When an ordered monolayer of the alkyne C6H10 (R-C≡CH → RCC* + ½ H2, R = butyl) on bare Ta(110) is calculated with BEEF-vdW on rev-vdW-DF2 geometries (remark: this kind of calculation missed its lab check), the most stable coverage by energy per molecule (among 3.72, 4.35 and 5.21) is 4.35 molecules/nm².

We ran BEEF-vdW on rev-vdW-DF2 geometries on an ordered monolayer of the sulfonic acid C8H18O3S (R-SO3H → RSO3* + H*, R = octyl, H* on a surface anion) on adsorbate-free hexagonal-phase La2O3(0001) (remark: this kind of calculation missed its lab check; at one density or more, includes a rearrangement of the surface) and found that its most stable coverage by energy per molecule (among 2.99, 3.74 and 4.99) is 2.99 molecules/nm².

When an ordered monolayer of the thiol C10H5F17S (R-SH → RS* + H*, R = 1H,1H,2H,2H-perfluorodecyl, H* on a surface anion) on bare MgO(100) is calculated with r²SCAN+rVV10 on rev-vdW-DF2 geometries (remark: this kind of calculation missed its lab check; at one density or more, protons moved, so the layer isn't quite the equation's product), the most stable coverage by energy per molecule (among 2.84, 3.25 and 3.79) is 3.79 molecules/nm².

We ran BEEF-vdW on rev-vdW-DF2 geometries on an ordered monolayer of the phosphonic acid C6H2F5O3P (R-PO(OH)2 → RPO3H* + ½ H2, R = pentafluorophenyl) on pristine (110) facet of W (remark: this kind of calculation missed its lab check) and found that its most stable coverage by energy per molecule (among 2.83, 3.54 and 4.04) is 3.54 molecules/nm².

When an ordered monolayer of the thiol C4H10S (R-SH → RS* + ½ H2, R = butyl) on bare θ-TaN(0001), ending in Ta is calculated with r²SCAN+rVV10 on rev-vdW-DF2 geometries (remark: this kind of calculation missed its lab check), the most stable coverage by energy per molecule (among 3.84, 4.48 and 5.38) is 4.48 molecules/nm².

We ran BEEF-vdW on rev-vdW-DF2 geometries on an ordered monolayer of the phosphonic acid C18H39O3P (R-PO(OH)2 → RPO3H* + ½ H2, R = octadecyl) on clean (110) facet of NiAl (remark: this kind of calculation missed its lab check) and found that its surface coverage giving the lowest energy per molecule, out of 3.46 and 4.33 is 4.33 molecules/nm².

We ran rev-vdW-DF2 on an ordered monolayer of the sulfonic acid C8H18O3S (R-SO3H → RSO3* + ½ H2, R = octyl) on clean (100) facet of TiN (remark: this kind of calculation missed its lab check) and found that its most stable coverage by energy per molecule (among 3.2, 3.74 and 4.48) is 3.20 molecules/nm².

We ran BEEF-vdW on rev-vdW-DF2 geometries on an ordered monolayer of the thiol C12H10S (R-SH → RS* + H*, R = biphenyl-4-yl, H* on a surface anion) on bare SnO2(110) in the rutile structure (remark: this kind of calculation missed its lab check; sensitive to the slab's thickness) and found that its most stable coverage by energy per molecule (among 2.33, 3.11 and 4.66) is 2.33 molecules/nm².

We ran optB88-vdW on rev-vdW-DF2 geometries on an ordered monolayer of the phosphonic acid C18H39O3P (R-PO(OH)2 → RPO3H* + H*, R = octadecyl, H* on a surface anion) on bare AlN(10-10) (remark: this kind of calculation missed its lab check; at one density or more, protons moved, so the layer isn't quite the equation's product; at one density or more, the molecules pull a cation off the surface, and may etch it) and found that its most stable coverage by energy per molecule (among 2.59, 3.24 and 4.32) is 3.24 molecules/nm².

When an ordered monolayer of the sulfonic acid C10H5F17O3S (R-SO3H → RSO3* + ½ H2, R = 1H,1H,2H,2H-perfluorodecyl) on pristine (111) facet of Ag is calculated with rev-vdW-DF2 (remark: this kind of calculation missed its lab check), the most stable coverage by energy per molecule (among 2.32, 2.78 and 3.47) is 3.47 molecules/nm².

When an ordered monolayer of the phosphonic acid C8H19O3P (R-PO(OH)2 → RPO3H* + H*, R = octyl, H* on a surface anion) on bare tetragonal SrTiO3(001), SrO-ended is calculated with r²SCAN+rVV10 on rev-vdW-DF2 geometries (remark: this kind of calculation missed its lab check; at one density or more, protons moved, so the layer isn't quite the equation's product; at one density or more, includes a rearrangement of the surface), the most stable coverage by energy per molecule (among 2.2, 3.3 and 4.95) is 2.20 molecules/nm².

We ran r²SCAN+rVV10 on rev-vdW-DF2 geometries on an ordered monolayer of the thiol C7H8S (R-SH → RS* + H*, R = benzyl, H* on a surface anion) on pristine anatase TiO2(101) (remark: this kind of calculation missed its lab check; at one density or more, protons moved, so the layer isn't quite the equation's product) and found that its most stable coverage by energy per molecule (among 2.58, 3.45 and 5.17) is 2.58 molecules/nm².

We ran rev-vdW-DF2 on an ordered monolayer of the amine C8H19N (R-NH2 → RNH2*, R = octyl) on clean (10-10) facet of GaN (remark: this kind of calculation missed its lab check; at one density or more, protons moved, so the layer isn't quite the equation's product) and found that its most stable coverage by energy per molecule (among 2.43, 3.04 and 4.06) is 3.04 molecules/nm².

When an ordered monolayer of the phosphonic acid C11H25O3P (R-PO(OH)2 → RPO3H* + ½ H2, R = undecyl) on pristine (111) facet of Ni is calculated with r²SCAN+rVV10 on rev-vdW-DF2 geometries (remark: this kind of calculation missed its lab check), the most stable coverage by energy per molecule (among 3.21, 3.85 and 4.81) is 4.81 molecules/nm².

When an ordered monolayer of the carboxylic acid C8H8O2 (R-COOH → RCOO* + ½ H2, R = benzyl) on pristine (111) facet of Cu is calculated with r²SCAN+rVV10 on rev-vdW-DF2 geometries (remark: this kind of calculation missed its lab check), the most stable coverage by energy per molecule (among 3.64, 4.55 and 5.21) is 4.55 molecules/nm².

When an ordered monolayer of the thiol C6H6S (R-SH → RS* + H*, R = phenyl, H* on a surface anion) on pristine α-Al2O3(1-102) is calculated with BEEF-vdW on rev-vdW-DF2 geometries (remark: this kind of calculation missed its lab check), the surface coverage giving the lowest energy per molecule, out of 2.74 and 4.11 is 2.74 molecules/nm².

We ran optB88-vdW on rev-vdW-DF2 geometries on an ordered monolayer of the amine C4H11N (R-NH2 → RNH2*, R = butyl) on bare CoSi2(111), ending in a Si-Co-Si trilayer (remark: this kind of calculation missed its lab check; at one density or more, not every molecule is bonded to the surface) and found that its most stable coverage by energy per molecule (among 3.28, 4.1 and 5.47) is 3.28 molecules/nm².

When an ordered monolayer of the phosphonic acid C11H26NO3P (R-PO(OH)2 → RPO3H* + ½ H2, R = 11-aminoundecyl) on bare Mo(110) is calculated with optB88-vdW on rev-vdW-DF2 geometries (remark: this kind of calculation missed its lab check), the most stable coverage by energy per molecule (among 3.58, 4.09 and 4.77) is 4.77 molecules/nm².

We ran optB88-vdW on rev-vdW-DF2 geometries on an ordered monolayer of the alkyne C14H26 (Si-H* + R-C≡CH → Si-CH=CHR*, R = dodecyl) on Si(110), with one H on each top Si atom (remark: this kind of calculation missed its lab check) and found that its surface coverage giving the lowest energy per molecule, out of 3.19 and 4.79 is 3.19 molecules/nm².